At the RPBE ΔSCF on r²SCAN+rVV10 geometries level, a surface W atom (bonded to 10 W, and to C of the adsorbate; level with the adsorbate-free surface's top heavy atom) beside intact adsorbed imidazole on clean W(110) (adsorbed at an areal density of 0.88/nm²) (remark: its lab check passed, but had no case like this) shows a core-level W 4f7/2 binding energy (from the Fermi level, calibrated to one measured line) of 31.14 eV and a core-level W 4f7/2 binding-energy shift (relative to the substrate's own line) of -0.25 eV.